Simulation summary

According to PET-MAD-S 1.6 (machine-learned potential), ZrVN2 (R-3m) has a volume of 10.4 Å³ per atom.